DFT results

Calculations on the bound Cl–vacancy pair, with the vacancy on the C site, in Ta$_{2}$C (tantalum hemicarbide) (P-3m1, #164) (Cl next to 6 Ta) with r²SCAN yield a minimum Cl-Ta distance of 2.36 Å and an off-center displacement of Cl from the vacancy at the nearest ideal C site of 0.00 Å. Calculations on interstitial H near the interface of HfO2 on In-terminated InAs(001) (7.1 Å into the InAs from interface 2, the lower cation-terminated (001) face of InAs against HfO2, bonded to 1 As at charge +1, bonded to 1 In at charge -1) with r²SCAN (remark: one site in one model; one charge is only metastable; its depth differs with its charge; the same calculation in HSE06 missed its lab check) yield an ε(+1/0) − E$_{VBM}$, InAs of 1.09 eV, an ε(+1/-1) − E$_{VBM}$, InAs of 0.65 eV and an ε(0/-1) − E$_{VBM}$, InAs of 0.20 eV. Calculations on an O atom (bonded to 4 Zn; 3.67 Å from the defect) at interstitial H (charge -1; as a hydroxyl; nearest metals Zn at 2.4 Å, Zn at 2.6 Å, Zn at 2.7 Å, Zn at 2.9 Å and Zn at 3.0 Å) in non-crystalline In-Zn oxide of metal composition In:Zn = 1:5 with r²SCAN (remark: not checked against measurements; a learned potential made the glass; it may ionize in a larger cell; metals trap two of the electrons, and in HSE06 such forms are almost never as stable as charge +1; without the cell's charged background, about 0.2 eV higher per unit of positive charge; with the core hole its sign may differ) yield an initial-state O 1s core-level binding energy shift relative to the O average in the defect-free film of 0.00 eV and an initial-state O 1s core-level shift (CLS) from the same atom's binding energy in the pristine structure of 0.04 eV. With PBE0-D3(BJ)/SMD//B3LYP-D4, we obtain for the aqueous reaction SiF$_{3}$-NHSiH$_{3}$ + OH⁻ (Si–N scission, SiN_x cluster model) (4 further explicit waters, etchant at 1 mol/L, associative path) (remark: this method missed its lab check; the change with temperature is unreliable; ωB97M-V's Si-N barriers are far below those from measured etch rates) a log10 of the Eyring rate constant per bond (s⁻¹) at 80 °C and 1 M etchant of 5.4. With HSE06, we obtain for Rh on Si's site in Si2CN4 (Aea2) (remark: less sure for a partly filled d or f shell; the carriers may be the host's own; a charge may not be stable; the host's gap may be too narrow) a (4-/2-) transition level above the valence band of 5.27 eV and a (4-/2-) transition level below the conduction band of 0.51 eV. Calculations on the reaction N2H4* → NH2NH* + H* on Ru(0001) precovered with 2.9 PF3 per nm² (1.02 nm² cell) with rev-vdW-DF2 (remark: not checked against measurements) yield an energy of reaction with all species adsorbed separately of -0.59 eV. With PBEsol on r2SCAN+rVV10 geometries, we obtain for Bi/K co-doped perovskite BaTiO$_{3}$ (1 Bi_Ba + 1 K_Ba per 8 f.u.) (lowest arrangement found, stress-free, space group Cm, pseudocubic axes a ≤ b ≤ c) (remark: not checked against measurements; functionals give different space groups) a site-averaged aa component of the Ba Born effective charge tensor of 2.76 e, a mean Born effective charge Z*$_{bb}$ of Ba of 2.76 e, an average Born effective charge of Ba along the c axis of 2.92 e, a site-averaged aa component of the K Born effective charge tensor of 1.22 e, a mean Born effective charge Z*$_{bb}$ of K of 1.22 e and an average Born effective charge of K along the c axis of 1.19 e. With r2SCAN+rVV10, we obtain for a single Ir adatom on Au(111) under 3% of biaxial compression (remark: functionals disagree on its spin) an energy change on exchange with a surface atom of -2.071 eV.